the reaction MoI₄(g) + 4/3 BH₃(g) → Mo(s) + 4/3 BI₃(g) + 2 H₂(g) was studied in optB88-vdW//rev-vdW-DF2 (remark: this method missed its lab check, putting depositions too far uphill), where its reaction energy from total electronic energies equals -0.99 eV, its Gibbs free energy of reaction at 200 °C and 1 bar partial pressure of each gas equals -1.46 eV, its Gibbs free energy of reaction at 300 °C and 1 bar partial pressure of each gas equals -1.53 eV and its Gibbs free energy of reaction at 400 °C and 1 bar partial pressure of each gas equals -1.60 eV.